Simulation summary

monoclinic Ga$_2$O$_3$, $\mathrm{P_{Ga}}$ defect, 1 × 10²⁰ defects per cm³ on tetrahedral gallium sites, each of charge +2, excluding scattering by free electrons and holes, mean over crystal directions by PBEsol (partly with r²SCAN force constants) + T-matrix and Boltzmann transport (remark: the same calculation in r2SCAN missed its lab check on dopants that give free carriers; the defect's scattering is probably a little low; probably a little high, from the phonon mesh) => reduction of the lattice thermal conductivity at 300 K 15 %, added thermal resistivity at 300 K 11 m K/kW
zinc-blende InP (F-43m), Ti on In's site, charge +1, no free-carrier scattering, 1e20 defects/cm³ by r²SCAN + T-matrix and Boltzmann transport (remark: this method missed its lab check on dopants that give free carriers; the defect's scattering is probably a little low) => reduction of the lattice thermal conductivity at 300 K 56 %, added thermal resistivity at 300 K 20 m K/kW
4H-SiC (P6$_3$mc, No. 186), $\mathrm{Se_{C}}$ defect, polytype 4H, site C_h, q = +2, N$_{def}$ = 1E20 cm^-3, carrier scattering excluded, direction-averaged by r²SCAN + T-matrix and Boltzmann transport (remark: this method missed its lab check on dopants that give free carriers; the defect's scattering is probably a little low) => reduction of the lattice thermal conductivity at 300 K 58 %, added thermal resistivity at 300 K 3.3 m K/kW
BN (F-43m), vacancy on N's site, charge +3, no free-carrier scattering, 1e20 defects/cm³ by HSE06 (partly with r²SCAN force constants) + T-matrix and Boltzmann transport (remark: the same calculation in r2SCAN missed its lab check on dopants that give free carriers; the defect's scattering is probably a little low; a lower structure may have been missed; this charge state may not be the stable one) => reduction of the lattice thermal conductivity at 300 K 68 %, added thermal resistivity at 300 K 2.3 m K/kW
cubic diamond (C), $\mathrm{Ru_{C}}$ defect, defect conc. 1E20/cm³, charge 0 by HSE06 (partly with r²SCAN force constants) + T-matrix and Boltzmann transport (remark: the same calculation in r2SCAN missed its lab check; from a small supercell, whose images affect the defect strongly) => reduction of the lattice thermal conductivity at 300 K 78 %, added thermal resistivity at 300 K 1.3 m K/kW
zincblende GaAs (F$\bar{4}$3m, No. 216), vanadium substituting for gallium, 1×10^20 uncharged defects per cm³, each with 2 unpaired electrons by HSE06 (partly with r²SCAN force constants) + T-matrix and Boltzmann transport (remark: the same calculation in r2SCAN missed its lab check; leaves out scattering by the defect's spin or reorientation; from a small supercell, whose images affect the defect strongly) => reduction of the lattice thermal conductivity at 300 K 22 %, added thermal resistivity at 300 K 6.1 m K/kW
bromellite (BeO), $\mathrm{Mg_{Be}}$ defect, charge state -2, free-carrier scattering neglected, defect concentration 1 × 10²⁰ cm⁻³, directionally averaged by r²SCAN + T-matrix and Boltzmann transport (remark: this method missed its lab check on dopants that give free carriers; the defect's scattering is probably a little low) => reduction of the lattice thermal conductivity at 300 K 75 %, added thermal resistivity at 300 K 8.7 m K/kW
zincblende AlAs (F$\bar{4}$3m, No. 216), $\mathrm{F_{As}}$ defect, uncharged, F shifted off its lattice site, akin to an interstitial next to a vacancy, 1E20 defects per cm³ by r²SCAN + T-matrix and Boltzmann transport (remark: this method missed its lab check) => reduction of the lattice thermal conductivity at 300 K 70 %, added thermal resistivity at 300 K 23 m K/kW
w-AlN, $\mathrm{Sn_{Al}}$ defect, charge state +1, free-carrier scattering neglected, defect concentration 1 × 10²⁰ cm⁻³, directionally averaged by PBEsol (partly with r²SCAN force constants) + T-matrix and Boltzmann transport (remark: the same calculation in r2SCAN missed its lab check on dopants that give free carriers; the defect's scattering is probably a little low) => reduction of the lattice thermal conductivity at 300 K 60 %, added thermal resistivity at 300 K 4.8 m K/kW
rocksalt MgO, $\mathrm{H_{O}}$ defect, 1×10²⁰ cm⁻³ of defects in the +1 charge state, neglecting phonon-carrier scattering by HSE06 (partly with r²SCAN force constants) + T-matrix and Boltzmann transport (remark: the same calculation in r2SCAN missed its lab check on dopants that give free carriers; the defect's scattering is probably a little low) => reduction of the lattice thermal conductivity at 300 K 9.7 %, added thermal resistivity at 300 K 2.0 m K/kW
zincblende GaSb (F$\bar{4}$3m, No. 216), $\mathrm{P_{Ga}}$ defect, defect conc. 1E20/cm³, charge 0 by HSE06 (partly with r²SCAN force constants) + T-matrix and Boltzmann transport (remark: the same calculation in r2SCAN missed its lab check; rough, as its electronic state depends on the k-points; the force constants are rough) => reduction of the lattice thermal conductivity at 300 K 69 %, added thermal resistivity at 300 K 55 m K/kW
corundum (Al$_2$O$_3$), $\mathrm{Br_{O}}$ defect, charge state +1, free-carrier scattering neglected, defect concentration 1 × 10²⁰ cm⁻³, directionally averaged by HSE06 (partly with r²SCAN force constants) + T-matrix and Boltzmann transport (remark: the same calculation in r2SCAN missed its lab check on dopants that give free carriers; the defect's scattering is probably a little low) => reduction of the lattice thermal conductivity at 300 K 27 %, added thermal resistivity at 300 K 9.7 m K/kW
hexagonal GaN, $\mathrm{O_{i}}$ defect, charge state +1, 1 unpaired electron, free-carrier scattering neglected, defect concentration 1×10²⁰ cm⁻³, directionally averaged by HSE06 (partly with r²SCAN force constants) + T-matrix and Boltzmann transport (remark: the same calculation in r2SCAN missed its lab check on dopants that give free carriers; the defect's scattering is probably a little low; leaves out scattering by the defect's spin or reorientation; from a small supercell, whose images affect the defect strongly) => reduction of the lattice thermal conductivity at 300 K 41 %, added thermal resistivity at 300 K 2.9 m K/kW
monoclinic ZrO$_2$ (P2$_1$/c, No. 14), $\mathrm{H_{i}}$ defect, charge state +1, free-carrier scattering neglected, defect concentration 1 × 10²⁰ cm⁻³, directionally averaged by r²SCAN + T-matrix and Boltzmann transport (remark: this method missed its lab check on dopants that give free carriers; the defect's scattering is probably a little low; the host's anharmonic force constants fit less well than usual) => reduction of the lattice thermal conductivity at 300 K 3.7 %, added thermal resistivity at 300 K 3.6 m K/kW
diamond cubic Si (Fd$\bar{3}$m, No. 227), $\mathrm{K_{i}}$ defect, 1×10²⁰ cm⁻³ of defects in the +1 charge state, neglecting phonon-carrier scattering by HSE06 (partly with r²SCAN force constants) + T-matrix and Boltzmann transport (remark: the same calculation in r2SCAN missed its lab check on dopants that give free carriers) => reduction of the lattice thermal conductivity at 300 K 46 %, added thermal resistivity at 300 K 4.8 m K/kW
c-BP, $\mathrm{Cr_{i}}$ defect, defect conc. 1E20/cm³, charge 0 by PBEsol (partly with r²SCAN force constants) + T-matrix and Boltzmann transport (remark: the same calculation in r2SCAN missed its lab check; from a small supercell, whose images affect the defect strongly) => reduction of the lattice thermal conductivity at 300 K 63 %, added thermal resistivity at 300 K 3.5 m K/kW
beta-Si$_3$N$_4$, $\mathrm{C_{N}}$ defect, N(2c) site on the threefold axis, neutral, 1 unpaired electron, defect concentration 1 × 10²⁰ cm⁻³, directionally averaged by HSE06 (partly with r²SCAN force constants) + T-matrix and Boltzmann transport (remark: the same calculation in r2SCAN missed its lab check; leaves out scattering by the defect's spin or reorientation; this method makes the pure crystal's conductivity far too high; a defect's relative effect may be much too large) => reduction of the lattice thermal conductivity at 300 K 13 %
zinc-blende AsB, Cu-on-B substitution, charge -2, no free-carrier scattering, 1e20 defects/cm³ by r²SCAN + T-matrix and Boltzmann transport (remark: this method missed its lab check on dopants that give free carriers) => reduction of the lattice thermal conductivity at 300 K 90 %, added thermal resistivity at 300 K 6.0 m K/kW
B3 AlP, $\mathrm{Si_{P}}$ defect, 1×10²⁰ cm⁻³ of defects in the -1 charge state, neglecting phonon-carrier scattering by r²SCAN + T-matrix and Boltzmann transport (remark: this method missed its lab check on dopants that give free carriers; the defect's scattering is probably a little low; the change in the bonds probably reaches beyond the atoms calculated) => reduction of the lattice thermal conductivity at 300 K 14 %, added thermal resistivity at 300 K 1.6 m K/kW
GaInZnO$_4$ (R3m, No. 160), V_Zn, ordered cell, q = -2, no phonon-electron scattering, n$_{def}$ = 1e20 cm⁻³, isotropic average by PBEsol (partly with r²SCAN force constants) + T-matrix and Boltzmann transport (remark: the same calculation in r2SCAN missed its lab check on dopants that give free carriers; the defect's scattering is probably a little low; the real, disordered material conducts heat much less well; probably a little high, from the phonon mesh; a lower structure may have been missed; this charge state may not be the stable one) => reduction of the lattice thermal conductivity at 300 K 25 %, added thermal resistivity at 300 K 14 m K/kW
zincblende Ge$_{0.5}$Si$_{0.5}$, $\mathrm{Re_{Si}}$ defect, ordered host, 1×10²⁰ defects per cm³ in charge state -1, excluding free-carrier scattering by PBEsol (partly with r²SCAN force constants) + T-matrix and Boltzmann transport (remark: the same calculation in r2SCAN missed its lab check on dopants that give free carriers; the real, disordered material conducts heat much less well) => reduction of the lattice thermal conductivity at 300 K 67 %, added thermal resistivity at 300 K 19 m K/kW
bixbyite In2O3 (Ia-3), interstitial Li, charge +1, no free-carrier scattering, 1e20 defects/cm³ by r²SCAN + T-matrix and Boltzmann transport (remark: this method missed its lab check on dopants that give free carriers; the defect's scattering is probably a little low) => reduction of the lattice thermal conductivity at 300 K 6.2 %, added thermal resistivity at 300 K 4.9 m K/kW
B3 AlSb, $\mathrm{As_{Sb}}$ defect, defect conc. 1E20/cm³, charge 0 by HSE06 (partly with r²SCAN force constants) + T-matrix and Boltzmann transport (remark: the same calculation in r2SCAN missed its lab check) => reduction of the lattice thermal conductivity at 300 K 39 %, added thermal resistivity at 300 K 9.4 m K/kW
zincblende InAs, $\mathrm{Y_{In}}$ defect, defect conc. 1E20/cm³, charge 0 by HSE06 (partly with r²SCAN force constants) + T-matrix and Boltzmann transport (remark: the same calculation in r2SCAN missed its lab check) => reduction of the lattice thermal conductivity at 300 K 45 %, added thermal resistivity at 300 K 30 m K/kW